Simulation summary

Task: estimate the r2SCAN with spin–orbit coupling result for Rh3YB2 (space group P6/mmm) (r2SCAN lattice parameters and atomic positions).
Answer: ρ₀λ product along a (constant mean free path approximation) 30.3 ×10⁻¹⁶ Ω m², product of bulk resistivity and electron mean free path for current along c, with constant mean free path 5.78 ×10⁻¹⁶ Ω m² and resistivity × mean free path (constant MFP, based on direction-averaged conductivity) 12.6 ×10⁻¹⁶ Ω m²